Computed values

With transition-state theory on HSE06-D3(BJ)//r2SCAN+rVV10, we obtain for the reaction O-H* + Ru(tmm)(CO)3 → O-Ru(CO)3(tmm·H)* (Ru(tmm)(CO)3 = tricarbonyl(trimethylenemethane)ruthenium) at a full inhibitor layer of butyl(dimethylamino)dimethylsilane (bound by SiMe2(nBu)(NMe2) + H* → SiC6H15* + C2H7N; 0.7 per nm²) on methyl-terminated amorphous SiO2 with residual OH (2.8 Si-CH3 and 1.4 OH per nm²), a model of SiOCH (in-plane cell area 1.45 nm², pressure of the gas 10 Pa) (remark: not checked against measurements; a higher saddle may lie on the way; an unconfirmed saddle; one patch of a glass that a learned potential made; the slab may have a lower form; with estimated vibrations) an Arrhenius parameter Ea for the rate constant from the adsorbed state at 250 °C of 1.68 eV, a log k (base 10, k in s⁻¹) for the surface reaction from the adsorbed state at 250 °C of -3.1, a log10(k_−1/s⁻¹) for the reverse step at 250 °C of 5.0 and a log₁₀ of the forward reaction rate per surface site (s⁻¹) at 250 °C, back reaction ignored of -11.1.